Simulation summary

amorphous HfO2 (6.7 F nm⁻²), etch step *HfF5 + HF(g) → *HfF5-F + H (on 1 O) (HF splitting its H-F bond), at a site where one Hf atom starts bonded to F at 1.89, F at 2.06, F at 2.09, F at 2.15, F at 2.16, O at 1.96 Å, 1.19 nm² cell | ωB97M-V//r2SCAN+rVV10 (remark: not checked against measurements; one patch of a glass that a learned potential made; one site of one small amorphous model; the surface is metastable, as it has a lower form) | pre-reaction adsorption energy, negative for a bound state: -0.51 eV | energy of reaction, separated reactants to product: -0.58 eV
alpha-cristobalite SiO2 (101) surface carrying 4.9 × 10¹⁴ single silanols/cm², band of the Si-O stretch of OH bonded to Si (mixed with the motion of the slab's own bonds; bend of OH bonded to Si; 7 modes per cell) at the reacting site after the step O-H* + RuCpEt(CO)2 → O-Ru(C5H5)(CO)2* + C2H6, 1.6 nm² per periodic cell | r2SCAN+rVV10 (remark: the product may have lower forms) | average length of the stretching bonds: 1.629 Å | Cartesian IFC between the bonded atoms in the bond direction: 26.4 eV/Å² | proportion of the band due to the named motion: 61 %